DFT results

## Ge(001)-(2×1) with all other surface sites capped by H, reaction Si2Cl6(g) → Si2Cl5* + Cl* (dissociative adsorption) at the two atoms of one dimer (bare Ge and bare Ge), surface cell area 2.56 nm²
r2SCAN+rVV10 results
d(Si–Ge) at the TS (bond formed): 2.88 Å
d(Cl–Ge) at the TS (bond formed): 4.41 Å
transition-state interatomic distance of the Si–Cl bond broken in the reaction: 2.08 Å
minimum possible magnitude of the imaginary frequency at the saddle point: 51 1/cm